Computed values

SiOCH, modeled as methylated amorphous SiO2 with 2.8 Si-CH3 and 1.4 OH per nm², hexafluoroacetylacetone (enol) adsorbed, 1.45 nm² of surface per supercell by rev-vdW-DF2//r2SCAN+rVV10 (remark: not checked against measurements; one patch of a glass that a learned potential made; the slab may have a lower form) -> non-dissociative adsorption energy (negative if bound) -0.74 eV
clean amorphous InGaZnO4, intact adsorbed HCOOH, surface coverage 0.86 nm⁻² by r2SCAN on r2SCAN+rVV10 geometries (remark: one small patch, and a learned potential made the glass; at best metastable, as a reacted form is lower) -> change in vacuum level on adsorption (after minus before) -0.47 eV